Q: What does r2SCAN+rVV10 give for NaSnBr₃ (sodium tin bromide) (space group R3c)?
A: The net magnetic moment is 0.00 μB per atom.

Q: What does r2SCAN meta-GGA give for Hf₂CCl₂ (space group P-3m1)?
A: The density is 7.92 g/cm³, the energy above competing phases is -71 meV/atom, the cohesive energy is 6.26 eV/atom and the states at Fermi level is 0.23 per eV per atom.